CoAl5 (space group P-3m1), (10-10) surface, 4.9 Å film; r2SCAN; work function: 4.20 eV
GaAu2MgBa (space group I-4m2); PET-MAD-S 1.6 (machine-learned potential) (remark: doubtful: it relaxed to a cell whose proportions differ from the given one's by over 8%); formation energy: -0.67 eV per atom
BaAs3 (space group P21/c), (110) surface, 9.9 Å film; HSE06; computed band gap: 0.00 eV
IrBaO3 (space group P63mc); r2SCAN; density of states within about 0.2 eV of the Fermi level: 0.492 states/eV per atom
C3Se2Cl4 (space group P21/m), neutral selenium vacancy (V_Se), 36-atom supercell; HSE06+D3(BJ); computed widest gap near the Fermi level: 1.955 eV; computed gap between filled and empty levels: 1.955 eV
Hf4AlC2Sb (space group P-6m2); r2SCAN; density of states within about 0.4 eV of the Fermi level: 0.348 states/eV per atom
ZnBa2O3 (space group C2/c), substitutional gold impurity at the zinc site (Au_Zn), substitution level 1/4; r²SCANh; computed widest gap near the Fermi level: 2.441 eV; computed gap between filled and empty levels: 1.452 eV; net spin moment of the cell: 1 μB; largest spin moment on one atom: 0.357 μB
Ta3O7F (space group Cmmm); LDA; computed band gap: 2.08 eV
GaNiF6 (space group R-3); PBEsol (remark: doubtful; without LO-TO splitting); highest zone-center phonon frequency: 603 cm⁻¹
Ti3VTe6 (space group R-3), Zr substituting for Ti (6-fold site), 1 in 12; r2SCAN (remark: doubtful: the cell isn't fully relaxed); density of states within about 0.4 eV of the Fermi level: 0.567 states/eV per atom; spin polarisation near the Fermi level: 60.57 %; net spin moment of the cell: 19.79 μB; largest spin moment on one atom: 2.535 μB
ordered Cd0.5Zn0.5Te (space group P3m1), neutral native zinc interstitial (Zn_i), 36-atom supercell, elemental reference states; r2SCAN; formation energy: 1.84 eV
InGa5AlSb7 (space group Cm), close pair; mBEEF (remark: doubtful: it includes the strain energy of another functional's geometry); interaction energy of the pair (negative for attraction): -0.026 eV
full-Heusler AuBa2Sb; PBEsol; computed widest gap near the Fermi level: 0.546 eV; computed gap between filled and empty levels: 0.546 eV
ordered Sr0.5Ca0.5SeS (space group Pnc2); mBEEF; volume: 25.0 Å³ per atom
Sn2BaTe3 (space group Pmc21), neutral tin-on-tellurium antisite (Sn_Te) (next to 2 Ba and 4 Sn), 24-atom supercell, elemental reference states; HSE06 (remark: doubtful: it includes the strain energy of another functional's geometry); formation energy: 2.43 eV
W2Fe3V3Zr2Hf2 (space group R3m); BEEF-vdW (remark: doubtful: it includes the strain energy of another functional's geometry); energy of mixing from Zr4V3Fe3W2 and Hf4V3Fe3W2 in the R-3m structure: 0.247 meV/atom